A Sn dopant on an Al site in corundum (Al₂O₃) (charge +1, atom: Al with 6 O at 1.83 to 2.04 Å, 2.8 Å from the defect) was studied in HSE06 ΔSCF on r2SCAN geometries (remark: such values missed their lab check, which had only other elements), where its binding-energy shift of the Al 2p photoemission peak from its position in the defect-free material equals 0.62 eV.